Simulation summary

| crystal | symmetry | method | result |
|---|---|---|---|
| GaIn₂Pt₂PdZr₃ | Amm2, no. 38 | r²SCAN | free-carrier plasma energy without interband screening 2.84 eV; lowest principal unscreened plasma frequency 0.85 eV; lowest bulk plasmon energy 14.39 eV; opaque-surface solar absorptance α_sol 45 %; luminous transmittance of a 10 nm thick film 16 %; hyperbolic window width 0.34 eV |
| Co₂Mg₅La₄ | P2/m, no. 10 | r²SCAN | free-carrier plasma energy without interband screening 3.00 eV; lowest principal unscreened plasma frequency 2.64 eV; lowest bulk plasmon energy 11.14 eV; Q_LSP (−ε′/ε″) at 633 nm 0.53; opaque-surface solar absorptance α_sol 35 %; luminous transmittance of a 10 nm thick film 30 % |